Computed values

- AlN(0001) with 75 % F coverage relative to top-layer Al, ligand transfer F* + Hacac → acac* + HF, which hands acac to a top Al atom (originally bonded to 3 N and 3 F), cell area 1.33 nm²: rev-vdW-DF2//r2SCAN+rVV10 (remark: r2SCAN+rVV10 missed its lab check on barriers; a bond has opened before the start, over an unknown barrier; the barrier may be largely the molecule's release from another site; the polar slab has an unscreened field) activation barrier (from the adsorbed state) 0.55 eV, transition-state energy (relative to the separated reactants) -2.74 eV, reverse barrier (from the adsorbed products) 0.44 eV
- aqueous conversion of [Cu(C3H4N2)2(OH)(H2O)2]⁺ (square pyramidal, doublet, ligand bound by 2 ring N, protonated at ring N ×2) to [Cu(C3H4N2)2(OH)(H2O)]⁺ (square planar, doublet, ligand bound by 2 ring N, protonated at ring N ×2), balanced by liquid water; ligand, in any protonation state: pyrazole: LC-ωPBE-D3(BJ)/SMD//B3LYP-D4 with no outer waters (remark: not checked against measurements) standard Gibbs energy change at 25 °C -0.2 kJ/mol
- V_O + SH complex near the a-HfO2/a-In2O3 interface, depth in a-In2O3 = 0.6 Å, relative to interface 1: HSE (remark: one site in one model; the passivant doesn't stay bonded at the defect; its depth differs with its charge) net spin moment (charge state +4) 1 μB, largest Hirshfeld spin of one atom, on S (charge state +4) 0.46 μB
- C [Fd-3m], O on C's site next to O on C's site, charge +1, spin 1/2, about Cs symmetry, nucleus: C with 4 C at 1.54 to 1.55 Å, 2.51 Å from the atom with the most spin, mean of 2 alike: PBEsol on HSE06 geometries isotropic ¹³C hyperfine coupling a 14.0 MHz, axial ¹³C hyperfine coupling b (A∥ = a + 2b) 1.25 MHz, net spin on the atom (in its Voronoi cell) 0.010 electrons